compound; system; theory; remark; resistance-area product [fΩ m²]; electron reflection coefficient R (mean) [%]; Landauer conductance per unit area [×10¹⁵ S/m²]
junction of two fcc Cu(001) electrodes with 7 F atoms per nm² between them; bottom layer named first, in-plane close-packed directions parallel; LAK + Landauer transport; "the same calculation in r2SCAN missed its lab check on sharp joins of pure metals; an idealized interface"; 0.698; 43.6; 0.6249